First-principles data

At the PBE0-D3(BJ)//ωB97X-D3(BJ) level, the gas-phase reaction e + CuO → Cu⁺ + O + 2e (remark: not checked against measurements) shows a thermochemical threshold at 0 K of 10.69 eV.
At the PBE0-D3(BJ)//ωB97X-D3(BJ) level, the gas-phase dissociative ionization e⁻ + AlMeI → AlI + CH3⁺ + 2 e⁻ (remark: not checked against measurements) shows a thermochemical threshold at 0 K of 11.62 eV.
At the CCSD(T)//ωB97X-D3(BJ) level, the gas-phase dissociative electron attachment e⁻ + Hdmpd → (CH3)2CCHC(CH2)2 + H⁻ (parent molecule: 2,4-dimethyl-1,3-pentadiene) (remark: not checked against measurements) shows a thermochemical threshold at 0 K of 3.06 eV.
According to ωB97M-V//ωB97X-D3(BJ), the gas-phase dissociative ionization e⁻ + Zn(CH2tBu)Cl → Zn(CH2tBu) + Cl⁺ + 2 e⁻ (remark: not checked against measurements) has a thermochemical threshold at 0 K of 17.68 eV.
According to B2GP-PLYP-D3(BJ)//ωB97X-D3(BJ), the electron-induced loss of a singly charged chlorine cation from gas-phase TiCl$_2$(OH) leaving neutral TiCl(OH) and 2 free electrons (remark: not checked against measurements) has a thermochemical threshold at 0 K of 17.55 eV.
At the PBE0-D3(BJ)//ωB97X-D3(BJ) level, the gas-phase dissociative electron attachment e⁻ + MoCl2(NH2) → MoCl(NH2) + Cl⁻ (remark: not checked against measurements) shows a thermochemical threshold at 0 K of 0.67 eV.
According to PBE0-D3(BJ)//ωB97X-D3(BJ), the gas-phase DEA pathway of Fe(C$_2$H$_4$)(CO)$_4$ with Fe(CO)$_4$⁻ as the ionic fragment and C$_2$H$_4$ as the neutral fragment (remark: not checked against measurements; the double hybrid and the other functionals disagree) has a thermochemical threshold at 0 K of -1.04 eV.
According to ωB97M-V//ωB97X-D3(BJ), the Se(SH)⁺ + SH + 2e⁻ channel in electron ionization of gas-phase Se(SH)$_2$ (remark: not checked against measurements; a ground state's spin is unsure) has a thermochemical threshold at 0 K of 11.22 eV.
At the PBE0-D3(BJ)//ωB97X-D3(BJ) level, the gas-phase dissociative ionization e⁻ + AlBr3(NCMe) → AlBr3⁺ + MeCN + 2 e⁻ (NCMe: acetonitrile) (remark: not checked against measurements) shows a thermochemical threshold at 0 K of 11.48 eV.
At the r2SCAN-D4//ωB97X-D3(BJ) level, the gas-phase ion-pair formation e⁻ + ZrCl4(thf) → ZrCl3(thf)⁺ + Cl⁻ + e⁻ (thf: tetrahydrofuran) (remark: not checked against measurements) shows a thermochemical threshold at 0 K of 6.90 eV.
At the r2SCAN-D4//ωB97X-D3(BJ) level, the reaction SiF$_2$(NH$_3$)(g) + e⁻ → SiF$_2$(g) + NH$_3$⁺(g) + 2e⁻ (remark: not checked against measurements) shows a thermochemical threshold at 0 K of 10.67 eV.
According to CCSD(T)//ωB97X-D3(BJ), the gas-phase dissociative electron attachment e⁻ + Al(iPr)2 → Al(iPr) + iPr⁻ (remark: not checked against measurements) has a thermochemical threshold at 0 K of 1.68 eV.
According to r2SCAN-D4//ωB97X-D3(BJ), the gas-phase DEA reaction TeF$_4$ + e⁻ → TeF$_3$⁻ + F (remark: not checked against measurements) has a thermochemical threshold at 0 K of 1.56 eV.
At the PBE0-D3(BJ)//ωB97X-D3(BJ) level, the gas-phase ion-pair formation e⁻ + IrO2I → IrOI⁺ + O⁻ + e⁻ (remark: not checked against measurements; a ground state's spin is unsure) shows a thermochemical threshold at 0 K of 12.89 eV.
At the B2GP-PLYP-D3(BJ)//ωB97X-D3(BJ) level, the gas-phase DEA pathway of MoO$_2$Cl(OH) with MoO$_2$Cl⁻ as the ionic fragment and OH as the neutral fragment (remark: not checked against measurements; a ground state's spin is unsure) shows a thermochemical threshold at 0 K of 2.40 eV.
According to CCSD(T)//ωB97X-D3(BJ), the gas-phase dissociative ionization e⁻ + ZrCpBr → ZrCp⁺ + Br + 2 e⁻ (remark: not checked against measurements) has a thermochemical threshold at 0 K of 10.47 eV.
At the PBE0-D3(BJ)//ωB97X-D3(BJ) level, the gas-phase ion-pair formation e⁻ + GeMe2(iPr) → GeMe(iPr)⁺ + CH3⁻ + e⁻ (remark: not checked against measurements) shows a thermochemical threshold at 0 K of 9.63 eV.
According to ωB97M-V//ωB97X-D3(BJ), the WCl$_4$(OH)⁺ + Cl + 2e⁻ channel in electron ionization of gaseous WCl$_5$(OH) (remark: not checked against measurements) has a thermochemical threshold at 0 K of 10.44 eV.
According to CCSD(T)//ωB97X-D3(BJ), electron-impact ion-pair formation from gas-phase CrI$_3$ giving rearranged CrI$_2$⁺ and I⁻ (remark: not checked against measurements; some of this molecule's thresholds have a large triples correction) has a thermochemical threshold at 0 K of 7.68 eV.
According to B2GP-PLYP-D3(BJ)//ωB97X-D3(BJ), the gas-phase dissociative electron attachment e⁻ + Ni(CO)(CNMe) → Ni(CNMe)⁻ + CO (CNMe: methyl isocyanide) (remark: not checked against measurements; the double hybrid and the other functionals disagree) has a thermochemical threshold at 0 K of 3.76 eV.
According to B2GP-PLYP-D3(BJ)//ωB97X-D3(BJ), the gas-phase dissociative ionization e⁻ + ZnEt(NEt2) → ZnEt + NEt2⁺ (rearranged) + 2 e⁻ (remark: not checked against measurements) has a thermochemical threshold at 0 K of 8.10 eV.
At the r2SCAN-D4//ωB97X-D3(BJ) level, the gas-phase dissociative electron attachment e⁻ + SnCl(NH2)2 → SnCl(NH2) + NH2⁻ (remark: not checked against measurements) shows a thermochemical threshold at 0 K of 0.70 eV.
At the PBE0-D3(BJ)//ωB97X-D3(BJ) level, the electron-induced loss of a singly charged iodine cation from gas-phase SiHFBrI leaving neutral SiHFBr and 2 free electrons (remark: not checked against measurements) shows a thermochemical threshold at 0 K of 13.54 eV.
At the ωB97M-V//ωB97X-D3(BJ) level, the gas-phase ion-pair formation e⁻ + Fe(CO)4(OH2) → Fe(CO)3(OH2)⁻ (as loosely held pieces) + CO⁺ + e⁻ (remark: not checked against measurements; the double hybrid and the other functionals disagree; a ground state's spin is unsure) shows a thermochemical threshold at 0 K of 14.14 eV.